Computed values

## tetragonal Ga3 In1 Rh4 Sr2 (P-4m2)
r2SCAN results
interband ε2 (3 eV): 8.5
interband ε2 (5 eV): 3.6